DFT results

MgCa5S6 (C2/m)
functional: PBEsol
hole effective mass (harmonic mean over directions): 0.479 m0
G_VRH: 42.09 GPa
isotropic Young's modulus in the Voigt–Reuss–Hill (VRH) scheme: 103.4 GPa
Poisson's ratio ν_H in the Hill approximation: 0.229
polycrystalline longitudinal sound velocity: 6.683 km s⁻¹

In5N3P2 (Cm), Hg_In (site 3 of 5), sublattice concentration 1/15
functional: HSE06
N(E) within ~0.4 eV of E_F: 0.095 states/eV per atom

VW4Si3 (I4/mcm), (101) surface, 8.6 Å film
functional: r2SCAN
electron work function: 4.49 eV

(001)-oriented beta-SnLi surface (I41/amd), slab thickness = 4.3 Å
functional: r2SCAN
N(E) within ~0.2 eV of E_F: 0.528 states/eV per atom

PtPbNi2O6 (R3), neutral v_Ni (site 2 of 2), cell size N_atoms = 40
functional: HSE06
N(E) within ~0.4 eV of E_F: 0.123 states/eV per atom
spin polarisation of the electronic states near the Fermi level: -54.98 %
total spin magnetic moment of the cell: 0.473 μB
max. atomic spin moment m_s: 1.695 μB

Sn2Ag3Cu3Sb2 (Pm)
functional: r2SCAN
heat of formation: 0.13 eV/atom

Cd3ZnS3Se (Cm)
functional: SevenNet-l3i5+D3(BJ) (machine-learned potential)
remark: without LO-TO splitting
top zone-centre optical mode: 290 cm⁻¹

SeO2 (selenium dioxide) (Pmc21)
functional: rVV10
lattice constant a: 5.201 Å
unit-cell edge length b: 4.557 Å
lattice constant c: 7.422 Å

VHf6CN6 (I4/mmm)
functional: SCAN
N(E) within ~0.4 eV of E_F: 0.364 states/eV per atom

(100)-oriented InPt2U2 surface (P42/mnm), slab thickness = 14.8 Å
functional: SevenNet-0 (machine-learned potential)
γ_surf: 1.24 J/m^2

Ni11HfP (C2/m), neutral v_Ni (next to 2 Hf, 9 Ni and 1 P), 26-atom cell, μ_i = μ_i(pure element)
functional: MACE-MPA-0 (machine-learned potential)
formation energy E_f: 1.14 eV

(100)-oriented Rh5Ti surface (Cmmm), slab thickness = 3.8 Å
functional: PBEsol
γ_surf: 2.82 J/m^2

Ga5Fe (I4/mcm), Si_Ga (2-fold site), sublattice concentration 1/20
functional: PBEsol+DMFT
maximum dynamically screened moment of a d shell in the paramagnetic state: 0.492 μB
largest unscreened (instantaneous) d-shell local moment: 1.741 μB

Zn5Pd6Fe (C2/m)
functional: PBEsol
polycrystalline longitudinal sound velocity: 4.958 km s⁻¹
v_t (polycrystal): 2.456 km s⁻¹
Debye temperature from elastic constants: 343.2 K

Al3MgBa (I-4m2), Li_Mg, sublattice concentration 1/9
functional: PET-OMat-S (machine-learned potential)
energy of substitution: 0.05 eV

RbSb (P212121)
functional: sX-LDA
calculated E_g^dir: 0.709 eV
experiment: band gap = 0.88 eV